DFT results

| crystal | space group | system | method | remark | ¹⁷O HFC principal value Aii (lowest in magnitude) [MHz] | intermediate-magnitude principal value of the ¹⁷O hyperfine tensor [MHz] | ¹⁷O principal hyperfine coupling constant (largest in magnitude) [MHz] | core-polarization contribution to the ¹⁷O isotropic hyperfine coupling constant [MHz] |
|---|---|---|---|---|---|---|---|---|
| monoclinic HfO₂ | - | Lu_Hf–Zr_Hf center, charge 0, spin 1/2, about C1 symmetry, nucleus: O with 3 Hf at 2.04 to 2.17 Å, 2.7 Å from the atom with the most spin | HSE06 hybrid DFT | - | 0.80 | 1.27 | -36.0 | 10.4 |
| monoclinic Ga₂O₃ | - | In_Ga–Oᵢ center, charge -1, spin 1/2, on the Ga site with 6 O at a mean 2.00 Å, about C1 symmetry, nucleus: O with 3 Ga at 1.80 to 1.97 Å, 4.54 Å from the atom with the most spin | HSE06 hybrid DFT | this charge is never the stable one | -5.19 | -5.30 | -13.6 | 2.11 |
| sapphire (Al₂O₃) | - | Taᵢ, charge -1, spin 1, about C1 symmetry, nucleus: O with 3 Al at 1.86 to 1.94 Å and 1 Ta at 2.14 Å, 2.14 Å from the atom with the most spin | HSE06 hybrid DFT | this charge is never the stable one; the ground state is unsure | 4.07 | -4.14 | -6.22 | 3.48 |
| MgO | - | Cd_Mg, charge +1, spin 1/2, about D2h symmetry, nucleus: O with 5 Mg at 2.03 to 2.12 Å and 1 Cd at 2.22 Å, 3.08 Å from the atom with the most spin, mean of 2 alike | HSE06 hybrid DFT | - | 5.97 | 6.87 | 6.89 | -0.19 |
| alpha-quartz SiO₂ | P3₂21, #154 | B_Si–Naᵢ center, charge -1, spin 1/2, about C1 symmetry, nucleus: O with 2 Si at 1.61 to 1.71 Å, 1.71 Å from the atom with the most spin | HSE06 hybrid DFT | this charge is never the stable one | -95.3 | -97.8 | -165 | 16.5 |
| monoclinic ZrO2 | P21/c | F on O's site next to Ga on Zr's site, charge +1, spin 1/2, on the O site with 3 Zr at a mean 2.09 Å, about C1 symmetry, nucleus: O with 1 Ga at 1.90 Å and 2 Zr at 2.10 to 2.15 Å, 2.67 Å from the atom with the most spin | HSE06 hybrid DFT | a lower, rearranged state exists | 0.58 | 0.91 | -16.7 | 4.52 |
| ZrHfO₄ | Pc, #7 | W_Hf, polar orthorhombic phase, Hf and Zr in alternate (001) planes, charge -2, spin 1, about C1 symmetry, nucleus: O with 1 Hf at 2.10 Å, 1 W at 2.10 Å and 2 Zr at 2.14 to 2.20 Å, 2.1 Å from the atom with the most spin | HSE06 hybrid DFT | this charge is never the stable one | -0.70 | -1.68 | 5.94 | 0.81 |
| cubic Y2O3 | Ia-3 | N on O's site next to N on O's site, charge +1, spin 1/2, about C2 symmetry, nucleus: O with 4 Y at 2.25 to 2.32 Å, 3.56 Å from the atom with the most spin, mean of 2 alike | HSE06 hybrid DFT | - | -0.30 | 0.50 | -0.92 | 0.17 |
| alpha-quartz GeO₂ | - | Mg_Ge, charge +2, spin 2, about C1 symmetry, nucleus: O with 2 Ge at 1.72 to 1.75 Å, 4.94 Å from the atom with the most spin | HSE06 hybrid DFT | a lower, rearranged state exists; the ground state is unsure | 3.15 | 3.18 | -4.60 | 2.12 |
| c-In₂O₃ | - | Rh_In, charge +1, spin 1/2, on the In site with 6 O at a mean 2.18 Å, about Ci symmetry, nucleus: O with 4 In at 2.13 to 2.23 Å, 4.07 Å from the atom with the most spin, mean of 2 alike | HSE06 hybrid DFT | - | -0.19 | -0.35 | -4.38 | 1.11 |